| Compound | Symmetry | Case | Functional | Calculated band gap [eV] |
|---|---|---|---|---|
| Ni₃O₄ | #227 | +1.2% shear strain between [001] and [110] | DFT-PBE | 0.00 |